Compound & Space group & Case & Theory & Remark & Result \\
\hline
W2AgYO8 & C2/m & - & HSE & - & ion-clamped dielectric constant 4.17; refr. index 2.04; double refraction 0.096; optical reflectivity at photon energies below E_g 0.117; electronic polarisability 18.7 Å³ per formula unit \\
SnCdAsP & I2_12_12_1 & - & r2SCAN+rVV10 & - & mean force-constant self-term for Cd 92 N/m; mean force-constant self-term for Sn 174 N/m; mean force-constant self-term for As 152 N/m; mean force-constant self-term for P 154 N/m \\
perrierite-type Ti5Sr4Si4O22 & C2/m & temp. 600 K & r²SCAN & - & single-grain lattice thermal conductivity κ_l (a axis, 100 nm grain) 1.9 W/(m·K); lattice thermal conductivity κ_L of an individual 100 nm crystallite along the b axis 3.1 W/(m·K); lattice thermal conductivity along the c axis within a single 100 nm grain 1.9 W/(m·K) \\
Pt5AlP & P4/mmm & - & r2SCAN with spin–orbit coupling & The undoped crystal's own electrons and holes change the coefficient by 10 μV/K or more up to 10²⁰ per cm³ at 300 K, up to 10²¹ at 600 K and up to 10²¹ at 900 K, and the second set's often at heavier doping and lower temperature too. Those values, of which some even have their sign reversed, hang on the overlap, and on giving electrons and holes the same relaxation time. r2SCAN can close a real gap. HSE06 gives these bands no gap & thermoelectric power of the undoped crystal parallel to the a axis at 300 K 0 uV/K; thermoelectric power of the undoped crystal parallel to the a axis at 600 K 1 uV/K; thermoelectric power of the undoped crystal parallel to the a axis at 900 K 1 uV/K; Seebeck coefficient S_c of the undoped material at 300 K -4 uV/K; Seebeck coefficient S_c of the undoped material at 600 K -7 uV/K; Seebeck coefficient S_c of the undoped material at 900 K -12 uV/K \\
InHfTaO6 & P-31c & at 600 K & r²SCAN & - & 100 × F_cubic/F_harmonic at classical thermal displacements 19; 4ph percentage of the scattering rate of heat-carrying modes 10; percentage contribution of tunneling to thermal conductivity 15 \\
CsTmS2 & R-3m & at 600 K & r2SCAN+rVV10 & - & cutoff frequency for 50% of the phonon heat transport in 100 nm grains 57 cm^-1; cutoff frequency for 90% of the phonon heat transport in 100 nm grains 114 cm^-1 \\
Ca4SbAsO & I4mm & temp. 600 K & r²SCAN & - & single-grain lattice thermal conductivity κ_l (a axis, 100 nm grain) 1.6 W/(m·K); lattice thermal conductivity κ_L of an individual 100 nm crystallite along the b axis 1.6 W/(m·K); lattice thermal conductivity along the c axis within a single 100 nm grain 1.0 W/(m·K) \\
LiCa4B3N6 & Im-3m & - & r²SCAN & without LO-TO splitting & highest-frequency Γ mode without LO–TO splitting 1762 cm^-1 \\
Au2BaO4 & I4_1/a & electrons & r2SCAN with spin–orbit coupling & The electrons are so heavy that they may hop rather than move in bands, which the calculation assumes & absolute Seebeck coefficient S(T = 600 K) at doping level N = 1e+18 cm⁻³ -795 uV/K; absolute Seebeck coefficient S(T = 600 K) at doping level N = 1e+19 cm⁻³ -596 uV/K; absolute Seebeck coefficient S(T = 600 K) at doping level N = 1e+20 cm⁻³ -398 uV/K; absolute Seebeck coefficient S(T = 600 K) at doping level N = 1e+21 cm⁻³ -199 uV/K \\
Sc2Se2S & C2/m & electrons & HSE06 with spin–orbit coupling & - & absolute Seebeck coefficient S(T = 900 K) at doping level N = 1e+18 cm⁻³ -651 uV/K; absolute Seebeck coefficient S(T = 900 K) at doping level N = 1e+19 cm⁻³ -454 uV/K; absolute Seebeck coefficient S(T = 900 K) at doping level N = 1e+20 cm⁻³ -259 uV/K; absolute Seebeck coefficient S(T = 900 K) at doping level N = 1e+21 cm⁻³ -95 uV/K \\
olivine-type MgLiPO4 & - & - & r²SCAN & - & dimensionless Fröhlich coupling strength for electrons 2.39; polaron binding energy for electrons 196 meV; polaron-renormalized electron effective mass 0.83 m_0; Fröhlich coupling constant α for holes 5.89; averaged LO-phonon energy E_LO 79 meV \\
Mg3CaSi4O12 & C2 & - & r²SCAN & - & vibrational free energy F_vib at T = 50 K 91 meV/atom; vibrational free energy F_vib at T = 100 K 90 meV/atom; vibrational free energy F_vib at T = 200 K 85 meV/atom; vibrational free energy F_vib at T = 298 K 73 meV/atom; vibrational free energy F_vib at T = 600 K 8 meV/atom; vibrational free energy F_vib at T = 1000 K -132 meV/atom \\
CoS2O6F2 & P-3 & - & HSE & - & ion-clamped dielectric constant 2.32; refr. index 1.52; double refraction 0.075; optical reflectivity at photon energies below E_g 0.043; electronic polarisability 10.4 Å³ per formula unit \\
Zn2SiO5 & Imm2 & temp. 300 K & r²SCAN & - & median phonon MFP for thermal transport 88 nm; median group velocity of heat-carrying phonons 2.9 km/s; median relaxation time of heat-carrying phonons 28 ps \\
Al2CO & Pna2_1 & temp. 600 K & r²SCAN & - & 100 × F_cubic/F_harmonic at classical thermal displacements 18; 4ph percentage of the scattering rate of heat-carrying modes 10; percentage contribution of tunneling to thermal conductivity 6 \\
TaTi7C8 & Fm-3m & - & r²SCAN & - & electrical resistivity at 300 K 13.0 μΩ-cm \\